| compound | symmetry | theory | bulk modulus [GPa] |
|---|---|---|---|
| Ba(OH)I·4H$_2$O | P-1 | r²SCAN+rVV10 | 28 |
| Y$_4$RhIn$_{12}$ | Im-3m | r²SCAN | 70 |
| Y$_3$InSe$_6$ | Cmc2$_1$ | r²SCAN+rVV10 | 58 |
| C$_5$H$_6$N$_2$O$_4$ | C2/c | r²SCAN+rVV10 | 16 |
| SrIrSiO$_6$ | P312 | r²SCAN | 124 |
| Sr$_6$YFe(BO$_3$)$_6$ | R-3 | r²SCAN+U | 88 |
| Ba2Zn7F18 | P-1 | r²SCAN | 79 |
| NiRuZnAl | Pmmm | r²SCAN | 194 |
| Ba$_2$Zn$_3$Sn$_4$Ge | P-4m2 | r²SCAN | 50 |
| Sr$_4$GeP$_4$ | P-43n | r²SCAN+rVV10 | 53 |
| Nb5Si3B | P63/mcm | r²SCAN | 213 |
| Y3ZnAl3Ge2 | P-62m | r²SCAN | 86 |